Computed values

Q: What does transition-state theory on ωB97M-V//r2SCAN+rVV10 give for the reaction O-H* + Hf(MeCp)2Me2 → O-Hf(MeCp)2Me* + CH4 (Hf(MeCp)2Me2 = dimethylbis(methylcyclopentadienyl)hafnium) at a full inhibitor layer of (dimethylamino)trimethylsilane (bound by SiMe3(NMe2) + H* → SiC3H9* + C2H7N; 2.8 per nm²), less one molecule per cell, on amorphous SiO2 with 4.1 OH per nm² (1.45 nm² cell, gas at 10 Pa) (remark: not checked against measurements; one patch of a glass that a learned potential made; the slab has a lower form; with estimated vibrations)?
A: The log10(net TOF / s⁻¹) at 150 °C, without competing reactions is -6.0, the log10(net TOF / s⁻¹) at 250 °C, without competing reactions is -5.3 and the log10(net TOF / s⁻¹) at 350 °C, without competing reactions is -4.8.

Task: estimate the transition-state theory on r2SCAN+rVV10 result for the reaction RuO4 → RuO4* (in which the surface's Si-N bond parts) at a full inhibitor layer of acetic acid (bound by AcOH + NH2* → C2H3O2* + NH3; 4.3 per nm²), less one molecule per cell, on NH2/NH-terminated amorphous Si3N4 (4.3 NH2/nm², 4.3 NH/nm²) (in-plane cell area 1.16 nm², pressure of the gas 10 Pa) (remark: not checked against measurements; an upper limit; from a constrained structure, not a true saddle; its edge-sharing tetrahedra may be unusually reactive; one patch of a glass that a learned potential made; other bonds change too; the final products' energy is unknown; the slab has a lower form; the true top may be higher; with estimated vibrations).
Answer: log10(net TOF / s⁻¹) at 150 °C, without competing reactions -12.6, log10(net TOF / s⁻¹) at 250 °C, without competing reactions -10.1 and log10(net TOF / s⁻¹) at 350 °C, without competing reactions -8.3

Q: What does transition-state theory on r2SCAN+rVV10 give for the reaction Hf(NEtMe)4 → C12H31HfN4* + H* (by C-H scission; Hf(NEtMe)4 = tetrakis(ethylmethylamido)hafnium) at a full inhibitor layer of acetic acid (bound by AcOH → C2H3O2* + ½ H2; 7.6 per nm²) on bare Ru(0001) (1.57 nm² cell, gas at 10 Pa) (remark: not checked against measurements; from a constrained structure, not a true saddle; the final products' energy is unknown; the inhibitors move aside, over an unknown barrier; with estimated vibrations)?
A: The log10(net TOF / s⁻¹) at 150 °C, without competing reactions is -40.3, the log10(net TOF / s⁻¹) at 250 °C, without competing reactions is -33.9 and the log10(net TOF / s⁻¹) at 350 °C, without competing reactions is -29.6.